{"formula": "(0001)-oriented SiGe surface", "sg": "#194", "case": "H-passivated thin film, t = 6.4 Å", "xc": "HSE06@PBE", "electron affinity [eV]": 3.0}
{"formula": "Co2B (dicobalt boride)", "case": "(101) slab, slab thickness of about 8 Å", "xc": "WC", "net magnetic moment [μB/atom]": 0.7}
{"formula": "CdMg3O4", "sg": "Amm2", "case": "In substituting for Cd, 1 in 4", "xc": "vdW-DF-C09", "remark": "doubtful: it includes the strain energy of another functional's geometry", "substitution energy [eV]": 0.0}
{"formula": "PdAuSn8", "case": "(010) slab, ~12 Å thick, indexed on the ordered crystal's axes, outermost Sn replaced by In", "xc": "PBEsol", "mean distance to the nearest neighbour [Å]": 2.783, "height between the outermost atoms [Å]": 8.698, "distance from a replaced site to the nearest atom of the rest of the film [Å]": 2.812}
{"formula": "PtSeTe", "sg": "#156", "xc": "r2SCAN", "remark": "doubtful: it includes the strain energy of another functional's geometry", "formation energy [eV/atom]": -0.4}
{"formula": "ScSn3", "sg": "P63/mmc", "case": "Lu substituting for Sc, 16.7% Lu", "xc": "r2SCAN", "lattice constant a [Å]": 6.307, "lattice constant c [Å]": 5.757, "mean distance from the doped site to its 12 nearest neighbours [Å]": 3.301, "change in volume per atom [%]": 0.668}
{"formula": "ZrTi2N3", "sg": "#139", "case": "vanadium dopant on a titanium site, site fraction 1/10", "xc": "r2SCAN", "remark": "doubtful", "substitution energy [eV]": 1.3}
{"formula": "Ga6P5As", "sg": "#146", "case": "silicon dopant on a gallium site (site 3 of 4), site fraction 1/12", "xc": "PW91", "theoretical widest gap near the Fermi level [eV]": 0.896, "theoretical gap between filled and empty levels [eV]": 0.000}